Calculated properties

1. lone manganese atom on a free-standing one-layer 1T-PtS2 membrane with one missing S atom in the top face: RPBE on r2SCAN+rVV10 geometries (remark: the same calculation in r2SCAN+rVV10 missed its lab check; a lower state that displaces an atom of the sheet isn't counted) E_ads at the most favorable site, referenced to the isolated atom, positive for binding 3.10 eV, energy at the global minimum site vs. adatom on the pristine sheet -0.82 eV
2. interstitial H in amorphous Ga-Zn oxide (Ga:Zn = 5:1), 174-atom sample no. 5: DD-PBE0 (remark: a learned potential made the glass; the activation energy is too high, to judge by measurements) migration energy for long-range transport measured from the global-minimum site, charge state +1 1.20 eV
3. the gas-phase dissociative electron attachment e⁻ + HOCO → CO2⁻ + H, parent molecule: hydroxyformyl radical: PBE0-D3(BJ)//ωB97X-D3(BJ) (remark: not checked against measurements) thermochemical threshold Eth(0 K) 0.45 eV
4. Si–N bond-breaking reaction between OH⁻ and a cluster mimicking silicon nitride (Si(NH2)2(OH)-NHSiH3) under aqueous conditions, no further explicit waters, etchant at 1 mol/L, associative path: DLPNO-CCSD(T)/CBS//B3LYP-D4 plus ωB97M-V/SMD solvation (remark: this method missed its lab check; the change with temperature is unreliable; with so few waters the separated reactants lie too high, so the etchant seems too reactive; ωB97M-V's Si-N barriers are far below those from measured etch rates) log10(k_Eyring/s⁻¹) per bond at 80 °C with 1 mol/L etchant 2.0
5. the gas-phase dissociation C2H5F → CH3CHF + H, parent molecule: fluoroethane: B2GP-PLYP-D3(BJ)//ωB97X-D3(BJ) (remark: not checked against measurements) BDE(0 K) 4.11 eV
6. a-InGaZnO (In:Ga:Zn = 2:3:1), In atom (bonded to 5 O; 3.52 Å from the defect) at an O vacancy holding one H (charge +1; as H on metal; the missing O was bonded to 2 In and 1 Ga; nearest metals Ga at 1.7 Å, In at 2.1 Å, In at 3.3 Å, In at 3.5 Å and Ga at 3.6 Å): r²SCAN (remark: not checked against measurements; a learned potential made the glass; without the cell's charged background, about 0.2 eV higher per unit of positive charge; with the core hole its sign may differ) initial-state In 1s core-level shift (CLS) from the mean In binding energy in the defect-free film 0.17 eV, In 1s binding energy shift without final-state effects, relative to the same atom in the absence of the defect 0.11 eV
7. single gas-phase pair of neutral N and Pt atoms, lowest state found, head-on (180° c.m. scattering), c.m. energies: scalar-relativistic ωB97M-V (remark: not checked against measurements) apsis of the collision at 300 eV 0.671 angstrom, apsis of the collision at 1000 eV 0.4705 angstrom, apsis of the collision at 3000 eV 0.3165 angstrom
8. polar orthorhombic (Pca21) Hf0.5Zr0.5O2 with Sc on 6.25% of the cation sites and compensating vacancies on 1.56% of the O sites, biaxially strained (+2%) (111) film, single Hf15Zr15Sc2O63 SQS, coherent polarization reversal through the tetragonal structure: GGA-PBEsol (remark: the same calculation in r2SCAN+rVV10 missed its lab check; real films switch at far lower fields) intrinsic coercive field from the maximum slope of the switching path, forward 7.9 MV/cm, intrinsic coercive field from the maximum slope of the switching path, backward 8.0 MV/cm
9. rebonded SB steps on clean Si(001)-(2×1), reaction SiH4(g) → SiH3* + H* (dissociative adsorption) at the two atoms of the upper terrace's last dimer (bare Si and bare Si), in-plane supercell area 4.73 nm²: transition-state theory on HSE06-D3(BJ)//r2SCAN+rVV10 (remark: r2SCAN+rVV10 missed its lab check on barriers; the steps were kept buckled, though a level form with spins is lower in some methods) log₁₀ of the first-order rate constant for reaction from the adsorbed state, in s⁻¹, at 800 °C 9.9, log₁₀ of the first-order rate constant for reaction from the adsorbed state, in s⁻¹, at 1000 °C 10.2
10. wurtzite AlN containing 33.3 at.% lanthanum relative to total cations, (0001) film, εxx = εyy = +1%, single SQS cell (Al32La16N48): GGA-PBEsol (remark: not checked against measurements) ε⊥^S (static, E ⊥ c) 16.87, static k value along c at fixed strain 19.06
11. unsupported 8-cation-layer (101) slab cleaved from ferroelectric o-Hf0.5Zr0.5O2 (Pca21), polarization along c, alternating Hf and Zr planes, 1 Cl⁻ adsorbed on the positive surface and as many H⁺ on the negative surface per 37 Å² cell: PBEsol on r2SCAN+rVV10 geometries (remark: not checked against measurements) surface formation energy (mean of both faces, relative to the crystal and free HCl at 0 K) 1.10 J/m^2, E_form from bulk monoclinic P21/c and free molecular HCl at 0 K 372.4 meV per cation, bulk energy of the parent phase with respect to monoclinic P21/c bulk 55.2 meV per cation, formation energy per pair of surface charges from the clean film and HCl (negative when energetically favoured) -3.341 eV
12. zincblende SiGe, complex formed by a Si monovacancy and a Ga substitutional on Si, ordered alloy, total magnetic moment 1 μB for q = -2 and 0 μB for q = -3: HISS (remark: the same atoms are lower as another defect; the pair isn't bound at some charges) mass-weighted atomic displacement between the relaxed -2 and -3 charge states 2.38 amu^½ Å, largest shift in atomic position between the relaxed -2 and -3 charge states 0.13 angstrom